Simulation summary

At the DFT-r2SCAN level, an O atom (bonded to 4 In; 3.43 Å from the defect) at interstitial H (charge -1; as H on metal; nearest metals In at 1.8 Å, In at 1.9 Å, In at 2.6 Å, Zn at 3.2 Å and In at 3.6 Å) in a-InGaZnO<sub>4</sub> model prepared by cooling at 270 K/ps (remark: such values missed their lab check; a learned potential made the glass; usually not the lowest form at this charge) shows a ¹⁷O quadrupolar coupling constant C_Q of -1.40 MHz and a η (EFG) of 0.71.
At the HSE06 on r2SCAN geometries level, an O atom (bonded to 3 In and 1 Zn; 3.56 Å from the defect) at an O vacancy holding one H (charge +1; as H on metal; the missing O was bonded to 2 In and 1 Zn; nearest metals In at 2.1 Å, In at 2.1 Å, Zn at 2.2 Å, In at 3.2 Å and Zn at 3.2 Å) in amorphous In-Ga-Zn-O (In:Ga:Zn = 5:1:3) (remark: such values missed their lab check; a learned potential made the glass) shows a ¹⁷O quadrupolar coupling constant C_Q of -1.31 MHz.
According to HSE06 on r2SCAN geometries, an O atom (bonded to 3 In; 3.09 Å from the defect) at an O vacancy holding one H (charge +1; as H on metal; the missing O was bonded to 3 In and 1 Zn; nearest metals Zn at 1.9 Å, In at 2.1 Å, In at 2.2 Å, In at 2.4 Å and In at 3.6 Å) in amorphous In-Ga-Zn-O (In:Ga:Zn = 4:1:1) (remark: such values missed their lab check; a learned potential made the glass) has a ¹⁷O quadrupolar coupling constant C_Q of 5.29 MHz.
According to DFT-r2SCAN, an O atom (bonded to 1 In and 2 Ga; to 1 In and 3 Ga without the defect; 2.09 Å from the defect) at an O vacancy (charge +2; the missing O was bonded to 1 In and 2 Ga; nearest metals Ga at 2.1 Å, In at 2.1 Å, Ga at 2.2 Å, Ga at 2.6 Å and Ga at 3.4 Å) in amorphous In-Ga oxide (In:Ga = 1:2) (remark: such values missed their lab check; a learned potential made the glass; includes a lasting rearrangement of the glass) has a ¹⁷O quadrupolar coupling constant C_Q of 5.73 MHz and a η (EFG) of 0.40.
According to LAK on r2SCAN geometries, an O atom (bonded to 1 Ga and 2 Zn; 3.84 Å from the defect) at interstitial H (charge +1; as a hydroxyl; nearest metals Ga at 2.5 Å, Ga at 2.5 Å, In at 2.6 Å, Ga at 2.7 Å and In at 3.1 Å) in amorphous In-Ga-Zn oxide (In:Ga:Zn = 2:2:1) (remark: such values missed their lab check; a learned potential made the glass) has a ¹⁷O quadrupolar coupling constant C_Q of 4.93 MHz.
According to HSE06 on r2SCAN geometries, an O atom (bonded to 3 In; 2.85 Å from the defect) at an O vacancy holding one H (charge +1; as H on metal; the missing O was bonded to 3 In; nearest metals In at 2.0 Å, In at 2.2 Å, In at 2.5 Å, In at 3.2 Å and In at 3.7 Å) in glassy In<sub>2</sub>O<sub>3</sub> (remark: such values missed their lab check; a learned potential made the glass) has a ¹⁷O quadrupolar coupling constant C_Q of 4.51 MHz.
At the LAK on r2SCAN geometries level, an O atom (bonded to 1 In, 1 Ga and 1 Zn; 2.93 Å from the defect) at interstitial H (charge -1; as a hydroxyl; nearest metals Zn at 2.1 Å, Zn at 2.3 Å, Ga at 2.3 Å, In at 2.7 Å and In at 3.0 Å) in amorphous In-Ga-Zn-O (In:Ga:Zn = 2:1:1) (remark: such values missed their lab check; a learned potential made the glass; it may ionize in a larger cell; metals trap two of the electrons, and in HSE06 such forms are almost never as stable as charge +1) shows a ¹⁷O quadrupolar coupling constant C_Q of 4.61 MHz.
According to LAK on r2SCAN geometries, an O atom (bonded to 1 Ga and 2 Zn at 1.79 to 1.93 Å) in Ga-Zn-O in the amorphous phase (Ga:Zn at. ratio 1:5) (defect-free quenched configuration #2) (remark: such values missed their lab check; a learned potential made the glass) has a ¹⁷O quadrupolar coupling constant C_Q of -3.41 MHz.